Ag2 Cu2 Eu1 Ge4 Na1 (C222) was studied in HSE06 hybrid DFT, where its density of electronic states g(E) within roughly 0.2 eV on either side of the Fermi level equals 0.326 states/eV per atom and its maximum site-projected spin moment equals 6.907 μB.
Within LAK, B1 Ca1 Ge2 Ru2 (P4/mmm) is found to have a density of electronic states g(E) within roughly 0.2 eV on either side of the Fermi level of 0.341 states/eV per atom.